| crystal | symmetry | case | functional | remark | result |
|---|---|---|---|---|---|
| tetragonal EuOI | P4/nmm, #129 | dilute Si impurity | r²SCAN+rVV10 | it replaces Eu; with a chemical potential of -5.3 eV for the replaced atom | heat of solution from its element -3.87 eV |
| cubic Sr₃Ir₄Ga₄ | I4̄3m, #217 | dilute Cu impurity | DFT (r2SCAN) | it replaces Ir; with a chemical potential of -0.78 eV for the replaced atom | heat of solution from its element -0.18 eV |
| Fe2MnAl | I4mm | dilute Co solute | DFT (r2SCAN) | it replaces Fe; with a chemical potential of -0.05 eV for the replaced atom | heat of solution from its element -0.19 eV |
| Zr3AlN | Cmcm | dilute O solute on N's site | DFT (r2SCAN) | with a chemical potential of -4.24 eV for the replaced atom | heat of solution from its element -5.93 eV |
| tetragonal CePd₂Si₂ | I4/mmm, #139 | dilute B on the Si site (BSi) | DFT (r2SCAN) | with a chemical potential of -1.08 eV for the replaced atom | heat of solution from its element 0.75 eV |
| Mo3Al2C | P4132 | dilute O solute on C's site | DFT (r2SCAN) | with a chemical potential of -0.12 eV for the replaced atom | heat of solution from its element -1.67 eV |
| orthorhombic NiGe | Pnma | dilute B solute on Ge's site | DFT (r2SCAN) | with a chemical potential of -0.23 eV for the replaced atom | heat of solution from its element 0.95 eV |
| orthorhombic W₂C | Pbcn, #60 | dilute Ru impurity | DFT (r2SCAN) | it replaces W; with a chemical potential of 0.0 eV for the replaced atom | heat of solution from its element 0.68 eV |
| L12 Ni₃Cu | - | dilute Au impurity | DFT (r2SCAN) | it replaces Ni; with a chemical potential of 0.0 eV for the replaced atom | heat of solution from its element 0.39 eV |
| monoclinic V₃Te₄ | C2/m, #12 | dilute Cu impurity | DFT (r2SCAN) | it replaces V; with a chemical potential of -0.92 eV for the replaced atom | heat of solution from its element 0.37 eV |
| trigonal Ti₃O | P3̄1c, #163 | dilute Ba on the Ti site (BaTi) | DFT (r2SCAN) | with a chemical potential of -0.14 eV for the replaced atom | heat of solution from its element 4.97 eV |
| AlB2-type HfB2 | P6/mmm | dilute Si solute | DFT (r2SCAN) | it replaces B; with a chemical potential of -1.6 eV for the replaced atom | heat of solution from its element 1.21 eV |
| tetragonal TaW₇ | P4/mmm, #123 | dilute La impurity | DFT (r2SCAN) | it replaces Ta; with a chemical potential of -0.45 eV for the replaced atom | heat of solution from its element 4.31 eV |
| cubic Sr₁₁Ga₄Sn₃ | Fm3̄m, #225 | dilute Al impurity | DFT (r2SCAN) | it replaces Sr; with a chemical potential of 0.0 eV for the replaced atom | heat of solution from its element -1.07 eV |
| diamond cubic Sn | - | dilute Mn impurity | DFT (r2SCAN) | it replaces Sn | heat of solution from its element 1.19 eV; heat of solution at saturation 1.29 eV; change of volume -9.8 Å³ per solute atom; solute moment 4.1 μB |
| tetragonal MnGaGe | P4/nmm, #129 | dilute Sb impurity | DFT (r2SCAN) | it replaces Ge; with a chemical potential of 0.0 eV for the replaced atom | heat of solution from its element 0.25 eV |